DFT results

4H-SiC, calcium on the silicon site (Ca_{Si}), 4H polytype, charge -1, spin 1/2, on the quasi-cubic site of Si, about Cs symmetry, nucleus: C with 3 Si at 1.80 to 1.81 Å and 1 Ca at 2.23 Å, 3.76 Å from the atom with the most spin, mean of 2 alike by PBEsol on HSE06 geometries -> ¹³C isotropic hyperfine parameter a_iso 4.14 MHz, axial component b of the carbon-13 hyperfine tensor (A∥ = a + 2b) 7.26 MHz, Voronoi spin population of the atom 0.075 electrons
C (space group Fd-3m, no. 227), technetium on a lattice site (Tc_{C}), charge +1, spin 1, about Td symmetry, nucleus: C with 3 C at 1.51 Å and 1 Tc at 1.84 Å, 1.84 Å from the atom with the most spin, mean of 4 alike by HSE -> ¹³C isotropic hyperfine parameter a_iso -14.3 MHz, axial component b of the carbon-13 hyperfine tensor (A∥ = a + 2b) -0.18 MHz, Voronoi spin population of the atom 0.015 electrons, site-projected net spin of s character (PAW sphere) -0.005 electrons, N_p↑ − N_p↓ in the atom's PAW sphere -0.025 electrons